When a chlorine-for-oxygen substitution in GaPOS₃ in No. 1 (dopant: Cl, 16.7%) is calculated with DFT (PBEsol), the net spin magnetization integrated over the cell is 1 μ_B and the maximum local spin moment is 0.224 μ_B.

When a (100)-oriented slab of MgYAl₄ (~9 Å thick ({11-20} of the parent hexagonal lattice), outermost Mg replaced by Zn) is calculated with DFT (r2SCAN) (remark: doubtful), the electronic DOS in a window of about ±0.2 eV centered on the Fermi energy is 0.414 states/eV per atom.

When the (010) surface of Fe2Nb2O7 in C2/m (12.1 Å film) is calculated with hybrid DFT (HSE06), the magnetic moment per atom is 0.7 Bohr magnetons per atom.

When Mg₃CuO₄ in No. 221 is calculated with r2SCAN+D3(BJ), the electronic DOS in a window of about ±0.4 eV centered on the Fermi energy is 0.167 states/eV per atom.

When the (001) surface plane of Au₂Al in No. 62 (film 13.3 angstroms in thickness) is calculated with r2SCAN+SOC, the electron work function is 4.9 eV.

We ran BLYP on a neutral oxygen interstitial in SnB₂TiO₆ in No. 148 (supercell size: 40 atoms, reference: pure elements) (remark: doubtful: it includes the strain energy of another functional's geometry) and found that its defect formation energy is 1.3 eV.

When Rb2NiSb2 in Cmcm is calculated with HISS+SOC, the CBM effective mass is 0.29 m_0.

We ran DFT (PBEsol) on a neutral vacant gallium site in MnRh₃Ga₂ in No. 164 (supercell size: 36 atoms, reference: pure elements) and found that its defect formation energy is 3.2 eV.

We ran hybrid DFT (HSE06) on the (112̄0) surface plane of Nb₂CuCS₂ in No. 156 (film 6.6 angstroms in thickness) and found that its calculated band gap is 0.0 eV.

When RhPd₃Te₆ in No. 146 is calculated with MS-PBEl, the electronic DOS in a window of about ±0.4 eV centered on the Fermi energy is 0.527 states/eV per atom.

We ran DFT (LDA) on Sc₅AgSe₄S₄ in No. 44 (remark: doubtful: it includes the strain energy of another functional's geometry) and found that its ΔE_mix vs. F4̄3m Sc₅AgS₈ and F4̄3m Sc₅AgSe₈ is 2.190 meV per atom.

When Zn4SeTe2S in Cm is calculated with hybrid DFT (HSE06) (remark: doubtful: it includes the strain energy of another functional's geometry), the ΔE_mix vs. Cm Zn₄SeTe₃ and Cm Zn₄SeS₃ is 33.16 meV per atom.

When neutral boron at an interstitial site in Mg₅Pt₆Ni in No. 71 (supercell size: 36 atoms, reference: pure elements) is calculated with DFT (LDA) (remark: doubtful: it includes the strain energy of another functional's geometry), the defect formation energy is -0.8 eV.

We ran DFT (PBEsol) on a niobium-for-titanium substitution in TiTa₄ in No. 166 (1 in every 7 substituted) and found that its electronic DOS in a window of about ±0.4 eV centered on the Fermi energy is 1.460 states/eV per atom.

When a copper-for-silver substitution in Zr₂AgIn in No. 123 (1 in every 8 substituted) is calculated with DFT (r2SCAN), the ΔE_sub is 0.1 eV.

We ran OFR2 on Ta12MoW5 in P-1 (close pair) (remark: doubtful: it includes the strain energy of another functional's geometry) and found that its pairwise interaction energy ΔE_int (positive = repulsive) is 0.001 eV.